Simulation summary

Crystal & Space group & Theory & Result \\
\hline
Mn$_{2}$Na$_{2}$O$_{6}$Pd & C2/m & r²SCAN+U & electron effective mass at 10° from the a axis 1.8 m_0; electron effective mass m$_{e}$* along the b direction 3.1 m_0; electron effective mass in a direction tilted 10 degrees from the perpendicular to the ab plane 4.1 m_0 \\
CeK$_{3}$Np$_{2}$Te$_{6}$ & C2/m & r²SCAN+rVV10 & electron effective mass at 4° from the a axis 19 m_0; electron effective mass m$_{e}$* along the b direction 39 m_0 \\
HoPaSe4 & C2/m & r²SCAN+rVV10 & electron effective mass m$_{e}$* along the b direction 2.9 m_0; effective mass m$_{n}$* for electrons 2° away from the c axis 8.5 m_0 \\
BaC$_{2}$CoO$_{6}$ & P$\bar{1}$ & r²SCAN+U & electron effective mass along the a axis 40 m_0 \\
ClH$_{2}$Sc & R$\bar{3}$m & r²SCAN+rVV10 & electron effective mass in the ab plane 0.99 m_0; m$_{e}$*[001] 1.8 m_0 \\
Br$_{5}$LaPr & P2$_{1}$/m & r²SCAN+rVV10 & electron effective mass m$_{e}$* along the b direction 1.1 m_0; conduction-band effective mass along the [101] axis 3.2 m_0; electron effective mass along a direction 28° from [10$\bar{1}$] 33 m_0 \\
TlPO$_{4}$·H$_{2}$O & P$\bar{1}$ & r2SCAN & electron effective mass along a direction 19° from [01$\bar{1}$] 0.45 m_0; electron effective mass along a direction 5° from [1$\bar{1}$$\bar{1}$] 0.60 m_0; electron effective mass along a direction 23° from [111] 0.64 m_0 \\
TlSbP2S6 & P21 & r²SCAN+rVV10 & electron effective mass at 5° from the a axis 1.0 m_0; electron effective mass m$_{e}$* along the b direction 1.3 m_0; electron effective mass in a direction tilted 5 degrees from the perpendicular to the ab plane 1.9 m_0 \\
C11H11N5O7 & P-1 & r²SCAN+rVV10 & electron effective mass at 3° from the a axis 7.8 m_0; effective mass of electrons at an angle of 4° to the crystallographic b axis 20 m_0 \\
Ba$_{2}$O$_{13}$Y$_{2}$Zn$_{8}$ & Cm & r2SCAN & electron effective mass along a direction 21° from [101] 0.50 m_0; electron effective mass perpendicular to that direction 0.41 m_0 \\
CeK$_{4}$S$_{8}$Tb$_{3}$ & R$\bar{3}$m & r²SCAN+rVV10 & electron effective mass in the ab plane 0.61 m_0; m$_{e}$*[001] 0.80 m_0 \\
FrRuCl₆ & R-3m, no. 166 & r²SCAN+rVV10 & electron effective mass in the ab plane 1.6 m_0; m$_{e}$*[001] 2.8 m_0 \\